First-principles data

- amorphous Al2O3 with 7.2 OH per nm², methanethiol adsorbed, 1.11 nm² cell: r2SCAN+rVV10 (remark: one patch of a glass that a learned potential made; the slab has a lower form) shortest distance from the molecule's S to the surface's Al 2.55 Å, net Bader charge of the adsorbed molecule 0.03 e